{"compound": "ZrTiCu", "space_group": "P4/nmm", "method": "HSE", "volume per atom [Å3/atom]": 17.3}
{"compound": "MgHfIr2", "space_group": "Fm-3m", "method": "r²SCAN", "wavenumber of the lowest-lying optical phonon at the Brillouin zone centre (negative if imaginary) [cm-1]": 158.1}